Y/Al co-doped BaTiO3 perovskite (6 Y replacing Ba and 6 Al replacing Ti per 8 f.u.), one SQS cell, zero stress, Cc symmetry / DFT (PBEsol) (remark: not checked against measurements) / highest zone-center optical phonon (40-atom cell, no LO-TO splitting) 783 cm-1